## triclinic Fe<sub>2</sub>Ir<sub>5</sub>Rh<sub>5</sub> (P-1), neutral iridium antisite on the rhodium site (Ir<sub>Rh</sub>) (next to 2 Fe, 8 Ir and 2 Rh), relative to the pure elements, supercell of 36 atoms
r2SCAN results
remark: not the ground state; doubtful: it includes the strain energy of another functional's geometry
E<sub>f</sub>: 0.12 eV